We ran r2SCAN+D4 on tetragonal BiClO$_2$Zn (space group P4/nmm) and found that its theoretical density is 5.53 g cm⁻³, its decomposition energy ΔE$_d$ (compound minus competing phases) is 383 meV per atom and its DOS at E$_F$ is 0.28 per eV per atom.
We ran r2SCAN+rVV10 on triclinic F$_{10}$HPPb$_2$ (space group P$\bar{1}$) and found that its magnetic moment per atom is 0.00 μ_B/atom.
When the orthorhombic Au$_2$Ba$_3$Pd$_2$ (001) surface (space group Immm) is calculated with r²SCAN, the WF is 2.15 eV.
When Ruddlesden-Popper Ba2SnO4 (space group I4/mmm) is calculated with r2SCAN+rVV10, the magnetic moment per atom is 0.00 μ_B/atom.